| Crystal | System | Method | Shift in the slab cell's dipole moment caused by adsorption (positive end towards vacuum counted as positive) [e Å] | Adsorption-induced change in work function, ΔW [eV] | Vibrational zero-point term in the adsorption energy [eV] |
|---|---|---|---|---|---|
| (111)-oriented TiN terminated by a full monolayer of fluorine instead of the next plane of nitrogen | bis(ethylcyclopentadienyl)ruthenium adsorbed, 0.93 nm² surface unit cell | r2SCAN+rVV10 | 0.02 | -0.04 | 0.00 |